## AlAs4B3(11-20) slab (space group R3m), slab thickness = 3.5 Å
GGA-PBEsol results
surface energy per unit area: 0.76 J m-2

## Al2In3Sb5(11-20) slab (space group R3m), slab thickness = 4.5 Å
r²SCAN results
surface energy per unit area: 0.41 J m-2

## Ge4Se2SnTe3(11-20) slab (space group R3m), slab thickness = 8.3 Å
HSE06 results
surface energy per unit area: 0.18 J m-2

## C3Si2W(100) slab (space group Imm2), slab thickness = 7.6 Å
optB88-vdW results
remark: doubtful: it includes the strain energy of another functional's geometry
surface energy per unit area: 2.08 J m-2

## BaGe2NiSn(100) slab (space group I4mm), slab thickness = 4.6 Å
GGA-PBEsol results
surface energy per unit area: 0.78 J m-2

## IrNi4(101) slab (space group I4/m), slab thickness = 9.0 Å
r²SCAN results
remark: doubtful: it includes the strain energy of another functional's geometry
surface energy per unit area: 2.50 J m-2

## Cu3Ni2Pt(0001) slab (space group R-3m), slab thickness = 12.5 Å
r2SCAN+rVV10 results
surface energy per unit area: 1.83 J m-2

## Ta3Nb2Fe (space group Cmmm), (100) surface, 9.0 Å film
GGA-PBEsol results
surface energy per unit area: 2.49 J m-2

## INaO3(100) slab (space group Pnma), slab thickness = 12.8 Å
HSEsol results
remark: doubtful: it includes the strain energy of another functional's geometry
surface energy per unit area: 0.32 J m-2

## C2CoSc(100) slab (space group P4/nmm), slab thickness = 11.6 Å
GGA-PBEsol results
surface energy per unit area: 2.46 J m-2

## FeMgPtRh(110) slab (space group F-43m), slab thickness = 8.6 Å
HSE06 results
remark: doubtful: it includes the strain energy of another functional's geometry
surface energy per unit area: 1.70 J m-2

## InNiSc2(110) slab (space group P4/mmm), slab thickness = 4.5 Å
HSE06 results
remark: doubtful: it includes the strain energy of another functional's geometry
surface energy per unit area: 1.12 J m-2

## Hg2S4Si(101) slab (space group I-42m), slab thickness = 10.1 Å
HSE06 results
surface energy per unit area: 0.12 J m-2

## AgInSn (space group F-43m), (110) surface, 11.7 Å film
HSE06 results
remark: doubtful: it includes the strain energy of another functional's geometry
surface energy per unit area: 0.54 J m-2

## CsI3V(10-10) slab (space group P63/mmc), slab thickness = 20.7 Å
r²SCAN results
remark: not the ground state
surface energy per unit area: 0.09 J m-2

## Ti3Ni2Si4 (space group C2/m), (001) surface, 13.6 Å film
r²SCAN results
surface energy per unit area: 1.69 J m-2